First-principles data

Within HSE06 on r²SCAN geometries, an O atom (bonded to 1 In, 1 Ga and 1 Zn; 2.49 Å from the defect) at interstitial H (charge -1; as H on metal; nearest metals In at 1.7 Å, Ga at 2.4 Å, In at 2.6 Å, In at 3.1 Å and In at 3.2 Å) in amorphous InGaZnO4 (a-InGaZnO4) (remark: such values missed their lab check; a learned potential made the glass; usually not the lowest form at this charge) is found to have a C_Q(¹⁷O) of 4.82 MHz.